crystal; space group; system; method; remark; result; experimental value
Cu2MnGeS2Te2; Fmm2; -; PBEsol; without LO-TO splitting; highest zone-center phonon frequency 310 cm-1; -
gallium antimonide; -; at 1 GPa; PBEsol; -; theoretical band gap 0.1 eV; GaSb (zincblende, F-43m) at ambient pressure: band gap 0.73 eV (300 K)
V5Al; P4/mmm; -; PBEsol; -; formation energy -0.1 eV/atom; -
half-Heusler ZrPtSn; -; -; PET-OMAD-S (machine-learned potential); -; lowest optical phonon at the zone centre (negative if imaginary) 164.8 cm⁻¹; -
BiSb3P4O4; P1; -; TASK; -; hole mass (harmonic mean over directions) 0.339 m_e; -
KRbSr2Bi2; P4mm; -; MACE-MPA-0 (machine-learned potential); -; "highest zone-centre vibration of the computed cell 127.7 cm⁻¹; energy of mixing from RbSrBi and KSrBi in the P4/nmm structure 2.091 meV/atom"; -
K2YCoO4; Pm; -; PBEsol; -; "transverse speed of sound in a polycrystal 2.420 km/s; elastic Debye temperature 331.1 K"; -
GaAl4PAs4; Imm2; at 6 GPa; r2SCAN; -; "lowest optical phonon at the zone centre (negative if imaginary) 76.66 cm⁻¹; mean electronic relative permittivity 8.295; long-wavelength refractive index (mean over directions) 2.880"; -